HfZn2Al (P4/mmm), (211) surface | DFT-r2SCAN | specific surface energy: 2.00 J m-2